First-principles data

Ag$_{3}$CuS$_{2}$Se$_{4}$Si$_{2}$ (P1) was studied in GGA-PBEsol, where its mixing energy relative to Cu$_{2}$SiSSe$_{2}$ and Ag$_{2}$SiSSe$_{2}$ in the Cmc21 structure equals 6.233 meV per atom and its orientationally averaged effective hole mass (harmonic average) equals 0.773 m_e.